When MgFeO3 [#148] is calculated with r2SCAN+U, the principal component of the electric field gradient at the oxygen site is 9.50 ×10²¹ V/m², the EFG asymmetry parameter η at the O site is 0.43, the magnitude of CQ(O) is 5.88 MHz and the highest pure quadrupole resonance frequency of oxygen is 1.71 MHz. We ran r2SCAN+rVV10 on C12H18IN [#4] and found that its principal component of the electric field gradient at the nitrogen site is -0.53 ×10²¹ V/m², its EFG asymmetry parameter η at the N site is 0.83, its magnitude of CQ(N) is 0.261 MHz, its highest pure quadrupole resonance frequency of nitrogen is 0.250 MHz, its principal component of the electric field gradient at the iodine site is 2.59 ×10²¹ V/m² and its EFG asymmetry parameter η at the I site is 0.36. We ran r2SCAN on NbVGaC [#164] and found that its principal component of the electric field gradient at the niobium site is 4.57 ×10²¹ V/m², its EFG asymmetry parameter η at the Nb site is 0.00, its magnitude of CQ(Nb) is 35.4 MHz, its highest pure quadrupole resonance frequency of niobium is 5.90 MHz, its principal component of the electric field gradient at the vanadium site is 0.53 ×10²¹ V/m² and its EFG asymmetry parameter η at the V site is 0.00. We ran r2SCAN on ZrNi2Ga4 [#62] and found that its principal component of the electric field gradient at the zirconium site is 3.44 ×10²¹ V/m², its EFG asymmetry parameter η at the Zr site is 0.51, its magnitude of CQ(Zr) is 14.6 MHz and its highest pure quadrupole resonance frequency of zirconium is 4.19 MHz. We ran r2SCAN on Rh4SnSi3 [#6] and found that its principal component of the electric field gradient at the tin site is -13.0 ×10²¹ V/m² and its EFG asymmetry parameter η at the Sn site is 0.73. We ran r2SCAN+U on Sr4NiCoFe2O12 [#8] and found that its principal component of the electric field gradient at the nickel site is 0.33 ×10²¹ V/m², its EFG asymmetry parameter η at the Ni site is 0.12, its magnitude of CQ(Ni) is 1.29 MHz, its highest pure quadrupole resonance frequency of nickel is 0.647 MHz, its principal component of the electric field gradient at the cobalt site is 10.5 ×10²¹ V/m² and its EFG asymmetry parameter η at the Co site is 0.02. When TiRhSn [#194] is calculated with r2SCAN, the principal component of the electric field gradient at the titanium site is -3.87 ×10²¹ V/m², the EFG asymmetry parameter η at the Ti site is 0.00, the magnitude of CQ(Ti) is 23.1 MHz, the highest pure quadrupole resonance frequency of titanium is 4.95 MHz, the principal component of the electric field gradient at the rhodium site is 6.02 ×10²¹ V/m² and the EFG asymmetry parameter η at the Rh site is 0.00. We ran r2SCAN+U+rVV10 on CoSiC4O4F3 [#64] and found that its principal component of the electric field gradient at the cobalt site is 11.4 ×10²¹ V/m², its EFG asymmetry parameter η at the Co site is 0.00, its magnitude of CQ(Co) is 116 MHz, its highest pure quadrupole resonance frequency of cobalt is 24.8 MHz, its principal component of the electric field gradient at the silicon site is -3.35 ×10²¹ V/m² and its EFG asymmetry parameter η at the Si site is 0.07. We ran r2SCAN on Y5Pd2In [I4/mcm] and found that its principal component of the electric field gradient at the palladium site is -6.24 ×10²¹ V/m², its EFG asymmetry parameter η at the Pd site is 0.08, its magnitude of CQ(Pd) is 99.6 MHz, its highest pure quadrupole resonance frequency of palladium is 29.8 MHz, its principal component of the electric field gradient at the indium site is -3.98 ×10²¹ V/m² and its EFG asymmetry parameter η at the In site is 0.00. When Sr3Pd2Ag7 [#166] is calculated with r2SCAN, the principal component of the electric field gradient at the palladium site is -4.44 ×10²¹ V/m², the EFG asymmetry parameter η at the Pd site is 0.00, the magnitude of CQ(Pd) is 70.9 MHz and the highest pure quadrupole resonance frequency of palladium is 21.3 MHz. When Rb2BaCdSb2 [#26] is calculated with r2SCAN+rVV10, the principal component of the electric field gradient at the barium site is 5.09 ×10²¹ V/m², the EFG asymmetry parameter η at the Ba site is 0.13, the magnitude of CQ(Ba) is 29.0 MHz, the highest pure quadrupole resonance frequency of barium is 14.6 MHz, the principal component of the electric field gradient at the cadmium site is -4.24 ×10²¹ V/m² and the EFG asymmetry parameter η at the Cd site is 0.77. We ran r2SCAN on Zr2Cr4Zn3C3 [#15] and found that its principal component of the electric field gradient at the zirconium site is 2.16 ×10²¹ V/m², its EFG asymmetry parameter η at the Zr site is 0.87, its magnitude of CQ(Zr) is 9.19 MHz and its highest pure quadrupole resonance frequency of zirconium is 2.48 MHz. We ran r2SCAN+U+rVV10 on Rb2TlCrBr6 [#14] and found that its principal component of the electric field gradient at the rubidium site is -1.88 ×10²¹ V/m², its EFG asymmetry parameter η at the Rb site is 0.19, its magnitude of CQ(Rb) is 6.06 MHz, its highest pure quadrupole resonance frequency of rubidium is 3.05 MHz, its principal component of the electric field gradient at the thallium site is 2.34 ×10²¹ V/m² and its EFG asymmetry parameter η at the Tl site is 0.54. We ran r2SCAN on K3Li2RhF9 [#164] and found that its principal component of the electric field gradient at the lithium site is 0.19 ×10²¹ V/m², its EFG asymmetry parameter η at the Li site is 0.02, its magnitude of CQ(Li) is 0.184 MHz, its highest pure quadrupole resonance frequency of lithium is 0.092 MHz, its principal component of the electric field gradient at the rhodium site is 23.8 ×10²¹ V/m² and its EFG asymmetry parameter η at the Rh site is 0.19. When Ba8RhIr2 [#12] is calculated with r2SCAN+rVV10, the principal component of the electric field gradient at the rhodium site is 5.23 ×10²¹ V/m² and the EFG asymmetry parameter η at the Rh site is 0.35. We ran r2SCAN on CoTeSe [#198] and found that its principal component of the electric field gradient at the cobalt site is -2.22 ×10²¹ V/m², its EFG asymmetry parameter η at the Co site is 0.00, its magnitude of CQ(Co) is 22.5 MHz, its highest pure quadrupole resonance frequency of cobalt is 4.82 MHz, its principal component of the electric field gradient at the tellurium site is 46.9 ×10²¹ V/m² and its EFG asymmetry parameter η at the Te site is 0.00. When marcasite-type ruthenium diarsenide [#58] is calculated with r2SCAN, the principal component of the electric field gradient at the ruthenium site is 15.1 ×10²¹ V/m², the EFG asymmetry parameter η at the Ru site is 0.80, the magnitude of CQ(Ru) is 168 MHz, the highest pure quadrupole resonance frequency of ruthenium is 45.8 MHz, the principal component of the electric field gradient at the arsenic site is -18.3 ×10²¹ V/m² and the EFG asymmetry parameter η at the As site is 0.56. When LaIrSb [#62] is calculated with r2SCAN, the principal component of the electric field gradient at the lanthanum site is 3.88 ×10²¹ V/m², the EFG asymmetry parameter η at the La site is 0.18, the magnitude of CQ(La) is 19.3 MHz, the highest pure quadrupole resonance frequency of lanthanum is 4.12 MHz, the principal component of the electric field gradient at the antimony site is 5.23 ×10²¹ V/m² and the EFG asymmetry parameter η at the Sb site is 0.18. When Y2Pt4Ga3Sn [P-4m2] is calculated with r2SCAN, the principal component of the electric field gradient at the yttrium site is 5.15 ×10²¹ V/m², the EFG asymmetry parameter η at the Y site is 0.11, the principal component of the electric field gradient at the tin site is -7.76 ×10²¹ V/m² and the EFG asymmetry parameter η at the Sn site is 0.00. When SrMg2RuGa [#123] is calculated with r2SCAN, the principal component of the electric field gradient at the gallium site is -17.5 ×10²¹ V/m², the EFG asymmetry parameter η at the Ga site is 0.00, the magnitude of CQ(Ga) is 72.3 MHz and the highest pure quadrupole resonance frequency of gallium is 36.2 MHz. When Cs4PtP2 [#166] is calculated with r2SCAN+rVV10, the principal component of the electric field gradient at the phosphorus site is -6.50 ×10²¹ V/m² and the EFG asymmetry parameter η at the P site is 0.01. When Sc5ZnAl4 [#123] is calculated with r2SCAN, the principal component of the electric field gradient at the zinc site is 1.23 ×10²¹ V/m², the EFG asymmetry parameter η at the Zn site is 0.00, the magnitude of CQ(Zn) is 3.63 MHz and the highest pure quadrupole resonance frequency of zinc is 1.09 MHz. When K8CaSe6 [#121] is calculated with r2SCAN+rVV10, the principal component of the electric field gradient at the potassium site is -0.76 ×10²¹ V/m², the EFG asymmetry parameter η at the K site is 0.67, the magnitude of CQ(K) is 1.10 MHz, the highest pure quadrupole resonance frequency of potassium is 0.592 MHz, the principal component of the electric field gradient at the calcium site is 3.10 ×10²¹ V/m² and the EFG asymmetry parameter η at the Ca site is 0.00. When VCr [Imma] is calculated with r2SCAN, the principal component of the electric field gradient at the vanadium site is 0.37 ×10²¹ V/m², the EFG asymmetry parameter η at the V site is 0.97, the magnitude of CQ(V) is 0.468 MHz, the highest pure quadrupole resonance frequency of vanadium is 0.090 MHz, the principal component of the electric field gradient at the chromium site is 0.42 ×10²¹ V/m² and the EFG asymmetry parameter η at the Cr site is 0.60. When Rb2ScGaBr6 [R-3] is calculated with r2SCAN+rVV10, the principal component of the electric field gradient at the bromine site is 14.3 ×10²¹ V/m², the EFG asymmetry parameter η at the Br site is 0.08, the magnitude of CQ(Br) is 106 MHz and the highest pure quadrupole resonance frequency of bromine is 53.3 MHz. We ran r2SCAN on Mn2RhAu6 [C2/m] and found that its principal component of the electric field gradient at the manganese site is -1.02 ×10²¹ V/m², its EFG asymmetry parameter η at the Mn site is 0.66, its magnitude of CQ(Mn) is 8.14 MHz, its highest pure quadrupole resonance frequency of manganese is 2.28 MHz, its principal component of the electric field gradient at the rhodium site is -4.45 ×10²¹ V/m² and its EFG asymmetry parameter η at the Rh site is 0.82. We ran r2SCAN+rVV10 on La3Rh3Bi4 [I-43d] and found that its principal component of the electric field gradient at the bismuth site is -12.3 ×10²¹ V/m², its EFG asymmetry parameter η at the Bi site is 0.00, its magnitude of CQ(Bi) is 125 MHz and its highest pure quadrupole resonance frequency of bismuth is 20.8 MHz. When Hf5Al3 [#193] is calculated with r2SCAN, the principal component of the electric field gradient at the aluminum site is 1.76 ×10²¹ V/m², the EFG asymmetry parameter η at the Al site is 0.07, the magnitude of CQ(Al) is 6.24 MHz and the highest pure quadrupole resonance frequency of aluminum is 1.87 MHz. We ran r2SCAN on Ba3SrP2N6 [P-3m1] and found that its principal component of the electric field gradient at the strontium site is -4.54 ×10²¹ V/m², its EFG asymmetry parameter η at the Sr site is 0.00, its magnitude of CQ(Sr) is 33.5 MHz, its highest pure quadrupole resonance frequency of strontium is 5.58 MHz, its principal component of the electric field gradient at the phosphorus site is 9.76 ×10²¹ V/m² and its EFG asymmetry parameter η at the P site is 0.00. When Hf2Fe2Ir2GaAl [P-4m2] is calculated with r2SCAN, the principal component of the electric field gradient at the aluminum site is -0.04 ×10²¹ V/m², the EFG asymmetry parameter η at the Al site is 0.00, the magnitude of CQ(Al) is 0.142 MHz and the highest pure quadrupole resonance frequency of aluminum is 0.043 MHz. When Rh3BiTe [#26] is calculated with r2SCAN, the principal component of the electric field gradient at the bismuth site is 52.4 ×10²¹ V/m², the EFG asymmetry parameter η at the Bi site is 0.19, the magnitude of CQ(Bi) is 535 MHz, the highest pure quadrupole resonance frequency of bismuth is 88.9 MHz, the principal component of the electric field gradient at the tellurium site is -11.7 ×10²¹ V/m² and the EFG asymmetry parameter η at the Te site is 0.43. When MgAu3Zn2 [#65] is calculated with r2SCAN, the principal component of the electric field gradient at the magnesium site is -0.17 ×10²¹ V/m², the EFG asymmetry parameter η at the Mg site is 0.50, the magnitude of CQ(Mg) is 0.795 MHz and the highest pure quadrupole resonance frequency of magnesium is 0.228 MHz.